According to GW (G0W0@r2SCAN), Al4NP2As [P-4m2] (on the lattice of Ga4NP2As) has a calculated electronic band gap of 1.83 eV.
According to PET-OMAD-S (machine-learned potential), cubic AuSr2Sb [Fm-3m] (remark: without LO-TO splitting) has a top zone-centre optical mode of 121 cm^-1.